Simulation summary

Pm-3n Mo3Ga(100) on Pca21 ZrO2(100) was studied in r2SCAN+rVV10 with HSE06 band edges (remark: this method failed a lab check: a barrier's change between two metals on one substrate), where its electron barrier equals 1.60 eV and its hole barrier equals 3.90 eV.
Au on InAlP2(110) was studied in r2SCAN with HSE06 band edges (remark: this method failed a lab check: a barrier's change between two contacts on one III–V crystal; this method failed a lab check: a barrier's change between two nitrides or other such compounds on Si or Ge), where its electron barrier equals 1.38 eV and its hole barrier equals 0.86 eV.
LaZn₅ (101̄0) [P6/mmm] on Er₂O₂Se (0001) [P3̄m1] was studied in r2SCAN+rVV10 with HSE06 band edges (remark: this method failed a lab check: a barrier's change between two metals on one substrate; 4f levels left out), where its electron barrier equals 1.21 eV and its hole barrier equals 1.77 eV.
P-3m1 Ta2C(01-11) on Fm-3m CaF2(110) was studied in r2SCAN+rVV10 with HSE06 band edges (remark: this method failed a lab check: a barrier's change between two metals on one substrate), where its electron barrier equals 2.82 eV and its hole barrier equals 6.67 eV.
Rh (110) [Fm3̄m] on BeSiN₂ (010) [Pna2₁] was studied in r2SCAN+rVV10 with HSE06 band edges (remark: this method failed a lab check: a barrier's change between two metals on one substrate), where its electron barrier equals 3.88 eV and its hole barrier equals 2.62 eV.
Within r2SCAN with HSE06 band edges, the VNi₂Ga/GaN (0001) metal-semiconductor junction (remark: this method failed its lab check) is found to have an electron barrier of 1.31 eV and a hole barrier of 1.84 eV.
Within r2SCAN with HSE06 band edges, the V₂AlC/CdS (0001) metal-semiconductor junction (remark: this method failed its lab check) is found to have an electron barrier of -0.11 eV and a hole barrier of 2.27 eV.
Within r2SCAN+rVV10 with HSE06 band edges, TaB₂ (101̄2) [P6/mmm] on MgTe₂ (100) [Pa3̄] (remark: this method failed a lab check: a barrier's change between two metals on one substrate) is found to have an electron barrier of 0.77 eV and a hole barrier of 0.98 eV.
P-3m1 Ag2F(10-10) on P-4m2 InGaP2(100) [zincblende (110)] was studied in r2SCAN+rVV10 with HSE06 band edges (remark: this method failed a lab check: a barrier's change between two metals on one substrate), where its electron barrier equals 1.21 eV and its hole barrier equals 0.57 eV.
Within r2SCAN with HSE06 band edges, the ScRh₃/GaN (0001̄) metal-semiconductor junction (remark: this method failed its lab check) is found to have an electron barrier of -0.07 eV and a hole barrier of 3.22 eV.
the MgIn/ZnO (0001) metal-semiconductor junction was studied in r2SCAN with HSE06 band edges (remark: this method failed its lab check), where its electron barrier equals -1.09 eV and its hole barrier equals 3.59 eV.
the Ni/AlP (110) metal-semiconductor junction was studied in r2SCAN with HSE06 band edges (remark: this method failed a lab check: a barrier's change between two contacts on one III–V crystal; this method failed a lab check: a barrier's change between two nitrides or other such compounds on Si or Ge), where its electron barrier equals 0.75 eV and its hole barrier equals 1.51 eV.
Within r2SCAN with HSE06 band edges, ZrB12 on Si(001) (remark: this method failed its lab check) is found to have an electron barrier of 0.52 eV and a hole barrier of 0.60 eV.
the TiRh₃/3C-SiC (001) metal-semiconductor junction was studied in r2SCAN with HSE06 band edges (remark: this method failed its lab check), where its electron barrier equals 0.62 eV and its hole barrier equals 1.61 eV.
Within r2SCAN with HSE06 band edges, La5Si3 on Si(111), with segregated Ir (remark: this method failed its lab check) is found to have an electron barrier of 0.42 eV and a hole barrier of 0.70 eV.
Within r2SCAN+rVV10 with HSE06 band edges, CrB (010) [Cmcm] on CdZnTe₂ (100) [P4̄m2] [zincblende (110)] (remark: this method failed a lab check: a barrier's change between two metals on one substrate) is found to have an electron barrier of 0.49 eV and a hole barrier of 1.04 eV.
TiSi on InP(001) was studied in r2SCAN with HSE06 band edges (remark: this method failed a lab check: a barrier's change between two contacts on one III–V crystal; this method failed a lab check: a barrier's change between two nitrides or other such compounds on Si or Ge), where its electron barrier equals 0.32 eV and its hole barrier equals 1.01 eV.
the Mg₂Cu/diamond (111) metal-semiconductor junction was studied in r2SCAN with HSE06 band edges (remark: this method failed its lab check), where its electron barrier equals 4.44 eV and its hole barrier equals 0.86 eV.
Within r2SCAN+rVV10 with HSE06 band edges, TiSi₂ (010) [Cmcm] on RuGa₂ (010) [Fddd] (remark: this method failed a lab check: a barrier's change between two metals on one substrate) is found to have an electron barrier of 0.59 eV and a hole barrier of 0.00 eV.
Within r2SCAN with HSE06 band edges, the Mo₃Si/GaAs (001) metal-semiconductor junction (remark: this method failed a lab check: a barrier's change between two contacts on one III–V crystal; this method failed a lab check: a barrier's change between two nitrides or other such compounds on Si or Ge) is found to have an electron barrier of 0.62 eV and a hole barrier of 0.60 eV.
Within r2SCAN+rVV10 with HSE06 band edges, MoB (001) [I4₁/amd] on RuIn₃ (001) [P4₂/mnm] (remark: this method failed a lab check: a barrier's change between two metals on one substrate) is found to have an electron barrier of 0.22 eV and a hole barrier of 0.34 eV.
Fm-3m InTe(111) on F-43m GaP(110) was studied in r2SCAN+rVV10 with HSE06 band edges (remark: this method failed a lab check: a barrier's change between two metals on one substrate), where its electron barrier equals 1.12 eV and its hole barrier equals 1.09 eV.
Within r2SCAN with hybrid band edges, an a-Ta₀.₉Nb₀.₁O₂.₁₄N₀.₂₄ gate dielectric on 1L WSe₂ (remark: a learned potential made the glass; this method failed its lab check) is found to have an electron barrier of 0.077 eV and a hole barrier of 2.743 eV.
Within r2SCAN+rVV10 with HSE06 band edges, TmAu (111) [Pm3̄m] on SrMg₂As₂ (0001) [P3̄m1] (remark: this method failed a lab check: a barrier's change between two metals on one substrate; 4f levels left out) is found to have an electron barrier of 0.59 eV and a hole barrier of 1.27 eV.